At the HSE06-D3(BJ)//r2SCAN+rVV10 level, the reaction O-H* + Ta(OEt)5 → O-Ta(OEt)4* + EtOH (first ligand exchange) on α-cristobalite SiO2(101) with 4.9 single silanols per nm² (1.63 nm² cell) (remark: r2SCAN+rVV10 missed its lab check on barriers) shows an activation barrier (from the adsorbed state) of 0.02 eV, a transition-state energy (relative to the separated reactants) of -1.62 eV and a reverse barrier (from the adsorbed products) of 0.47 eV.